Within r²SCAN+rVV10 shifted to the HSE06 gap, Br5Fr2Li3 [C2/m] is found to have a refractive index extrapolated to infinite wavelength of 1.73, a high-frequency dielectric constant ε∞ of 2.99, a real part of the complex refractive index at 589 nm of 1.76, a long-wavelength birefringence of 0.014, a birefringence at a wavelength of 589 nm of 0.015 and an Abbe number of 38.
BiCoO3 [Pnma] was studied in r²SCAN+U shifted to the HSE06 gap, where its refractive index extrapolated to infinite wavelength equals 2.79, its high-frequency dielectric constant ε∞ equals 7.78, its real part of the complex refractive index at 589 nm equals 3.45, its long-wavelength birefringence equals 0.269, its birefringence at a wavelength of 589 nm equals 0.819 and its E_onset (direct absorption, α = 1/μm) equals 2.05 eV.
CsPaSe3 [Pm-3m] was studied in r²SCAN shifted to the HSE06 gap+SOC, where its refractive index extrapolated to infinite wavelength equals 2.87, its high-frequency dielectric constant ε∞ equals 8.25, its real part of the complex refractive index at 589 nm equals 3.10, its E_onset (direct absorption, α = 1/μm) equals 1.24 eV, its calculated offset of the absorption onset above the band gap equals 0.00 eV and its E_onset (direct absorption, α = 10/μm) equals 1.39 eV.
Within r²SCAN+U shifted to the HSE06 gap, KVO(PO4) [P212121] is found to have a refractive index extrapolated to infinite wavelength of 1.66, a high-frequency dielectric constant ε∞ of 2.75, a real part of the complex refractive index at 589 nm of 1.68, a long-wavelength birefringence of 0.143, a birefringence at a wavelength of 589 nm of 0.153 and an Abbe number of 47.
Within r²SCAN shifted to the HSE06 gap, Ag2Se2O7 [P21/c] is found to have a refractive index extrapolated to infinite wavelength of 1.99, a high-frequency dielectric constant ε∞ of 3.97, a real part of the complex refractive index at 589 nm of 2.11, a long-wavelength birefringence of 0.051, a birefringence at a wavelength of 589 nm of 0.077 and an E_onset (direct absorption, α = 1/μm) of 2.65 eV.
Cr2O13V4 [P2_1/c] was studied in r²SCAN+U shifted to the HSE06 gap, where its refractive index extrapolated to infinite wavelength equals 2.09, its high-frequency dielectric constant ε∞ equals 4.38, its real part of the complex refractive index at 589 nm equals 2.19, its long-wavelength birefringence equals 0.039, its birefringence at a wavelength of 589 nm equals 0.041 and its Abbe number equals 15.
Within r²SCAN shifted to the HSE06 gap, Ca2AgF6 [P42/mnm] is found to have a refractive index extrapolated to infinite wavelength of 1.52, a high-frequency dielectric constant ε∞ of 2.32, a real part of the complex refractive index at 589 nm of 1.55, a long-wavelength birefringence of 0.017, a birefringence at a wavelength of 589 nm of 0.027 and an E_onset (direct absorption, α = 1/μm) of 2.69 eV.
Within r²SCAN+rVV10 shifted to the HSE06 gap, CsCuGd2S3Te [Cmcm] is found to have a refractive index extrapolated to infinite wavelength of 2.48, a high-frequency dielectric constant ε∞ of 6.14, a real part of the complex refractive index at 589 nm of 2.68, a long-wavelength birefringence of 0.127, a birefringence at a wavelength of 589 nm of 0.200 and an E_onset (direct absorption, α = 1/μm) of 2.75 eV.